Computed values

RPBE gives the (0001) surface of hcp Ru (P63/mmc) (12.9 Å film) an electronic density of states near the Fermi level (within about 0.2 eV) of 1.073 states/eV per atom.
GGA-PBE predicts that NaW7 (P-4m2) has a mass per unit volume of 16.48 g cm⁻³, a nearest-neighbor distance averaged over all atoms of 2.616 Å, a lattice parameter a of 5.071 Å, a c-axis lattice parameter of 5.133 Å, a mean separation ⟨d⟩ between sodium and its 12 closest neighbors of 2.935 Å and a mean separation ⟨d⟩ between tungsten and its 12 closest neighbors of 2.903 Å.
PET-OMat-S (machine-learned potential) predicts that the neutral W vacancy (V_W) (next to 6 S) in a sheet of W3S5Te (27 atoms per supercell, pure elements as reference) has a defect formation energy of 5.53 eV.
r²SCAN+D3(BJ) predicts that a sheet of δ-GaSe (P63mc) (2 layers) has an electron affinity χ of 3.66 eV. Measurements on GaSe (phase not stated) find an electron affinity of 3.35 eV.
DFT-LDA gives SnSi (P1) (remark: doubtful: it includes the strain energy of another functional's geometry) a mixing enthalpy (reference states: Si and Sn, both in space group R-3) of 113.1 meV/atom.
RPBE predicts that a (100)-oriented surface of TiVSi2 (Immm) (film 3.4 angstroms in thickness) has a workfunction of 3.54 eV.
r2SCAN meta-GGA predicts that a (110)-oriented surface of SnGeTe2 (P4/mmm) (film 15.3 angstroms in thickness) (remark: doubtful: it includes the strain energy of another functional's geometry) has a specific surface energy of 0.18 J m⁻².
GGA-PBE predicts that TaMoC2 (P-6m2) has an electronic density of states near the Fermi level (within about 0.2 eV) of 0.511 states/eV per atom and a mean magnitude of the group velocity on the Fermi surface of 3.625 10⁵ m/s.